Computed values

According to r²SCAN+rVV10, HfN(100) [Fm-3m] grown on PdSe(001) [P4_2/mbc] has a d_min (film–substrate) of 2.06 Å and an interface dipole Δ of -2.91 eV. According to r²SCAN+rVV10, Co2B(211) [I4/mcm] grown on MoS2(0001) [P6_3/mmc] has a d_min (film–substrate) of 2.04 Å and an interface dipole Δ of 0.10 eV. According to r²SCAN+rVV10, TiAl(101) [P4/mmm] grown on Bi2Se3O10(110) [C2/c] has a d_min (film–substrate) of 1.75 Å and an interface dipole Δ of -0.50 eV. According to r²SCAN+rVV10, Ti3AlC2(0001) [P6_3/mmc] grown on BaPbO3(110) [Imma] has a d_min (film–substrate) of 1.96 Å and an interface dipole Δ of 0.35 eV. At the r²SCAN+rVV10 level, LaB6(111) [Pm-3m] grown on CaPdF6(01-12) [R-3] shows a d_min (film–substrate) of 1.43 Å and an interface dipole Δ of -2.95 eV. At the r²SCAN+rVV10 level, PrMg2(100) [Fd-3m] grown on Zn2SnO4(001) [Imma] [spinel (100)] shows a d_min (film–substrate) of 1.99 Å and an interface dipole Δ of 0.01 eV. At the r²SCAN+rVV10 level, NiS(11-20) [R3m] grown on Rb2CaH4(001) [I4/mmm] shows a d_min (film–substrate) of 1.49 Å and an interface dipole Δ of 2.13 eV. According to r²SCAN+rVV10, Fm-3m Co2MnSi(111) on P63/mmc InGaO3(0001) has a d_min (film–substrate) of 1.83 Å and an interface dipole Δ of -0.86 eV.